Simulation summary

## H-covered AlN(000-1), reaction GaCl(g) + H* → GaHCl* (insertion in a surface bond) at a surface N atom, 3/4 of top-layer atoms capped by H, 1.00 nm² supercell
r2SCAN+rVV10 results
TS bond length of the new Ga-N bond: 3.09 Å
TS bond length of the new Ga-H bond: 1.66 Å
saddle-point distance R(N···H) of the bond broken in the reaction: 1.79 Å
lower limit for the imaginary reaction-coordinate frequency of the activated complex: 799 cm-1

## pristine GaN(10-10), etch step (*N)2(*NH)GaF → the surface without it + GaF(g) (GaF leaving; once the site has reacted with 1 HF), A<sub>cell</sub> = 0.99 nm²
r2SCAN+rVV10 results
remark: it's only for a move to another site; the saddle may be that of another motion
Ga-N distance at the transition state (a bond that the reaction breaks, shortest of 3): 2.35 Å
Ga-N distance at the transition state (a bond that the reaction breaks, longest of 3): 5.42 Å